Task: estimate the r2SCAN+SOC result for Al₂Ba₃P₄ in Pnma, No. 62.
Answer: intrinsic conductivity per unit relaxation time (σ/τ) at T = 900 K 0.00039 ×10¹⁸ per Ω m s

Q: What does HSE06+SOC give for holes in CsLiSO4 in Pnma?
A: The thermoelectric power at 600 K and a carrier density of 1e+18 cm⁻³ is 796 μV K⁻¹, the thermoelectric power at 600 K and a carrier density of 1e+19 cm⁻³ is 598 μV K⁻¹, the thermoelectric power at 600 K and a carrier density of 1e+20 cm⁻³ is 400 μV K⁻¹ and the thermoelectric power at 600 K and a carrier density of 1e+21 cm⁻³ is 206 μV K⁻¹.

Q: What does r2SCAN give for Zr3Al in Pm-3m?
A: The Raman scattering efficiency S of the strongest mode is 0 ×10⁻⁹ per cm per sr and the total Raman scattering efficiency S is 0 ×10⁻⁹ per cm per sr.

Q: What does r2SCAN+U give for Fe₂O₄Ti in C2/c, No. 15 (at 300 K)?
A: The median mean free path Λ of thermal energy carriers is 24 nm, the κ-weighted median phonon speed is 3.1 km/s and the thermal-conductivity-weighted median phonon lifetime is 7.0 ps.

Task: estimate the r2SCAN result for NaCdVO4 in Cmcm.
Answer: highest longitudinal-optic (LO) polar mode frequency 960 cm^-1

Task: estimate the r2SCAN result for CuO₃Sr₂ in Immm, No. 71.
Answer: rms vibrational amplitude of O in the a direction at 298 K 0.096 Å, RMS atomic displacement (O, b axis, 298 K) 0.078 Å and r.m.s. amplitude of thermal vibration of O along the c-axis at T = 298 K 0.075 Å

Task: estimate the r2SCAN+rVV10 result for AlSeSi in R-3m, No. 166 (at 300 K).
Answer: κ_lat (a axis) 40 W/(m K), lattice contribution to the b-axis thermal conductivity 40 W/(m K) and lattice thermal conductivity along [001] 2.4 W/(m K)

Q: What does r2SCAN give for Ru₄Si₃ in Pnma, No. 62 (at 300 K) (remark: metallic, and in good metals electrons carry most of the heat; the lattice part leaves out scattering by electrons, so may be too high)?
A: The κ_lat (a axis) is 3.4 W/(m K), the lattice contribution to the b-axis thermal conductivity is 3.8 W/(m K) and the lattice thermal conductivity along [001] is 2.9 W/(m K).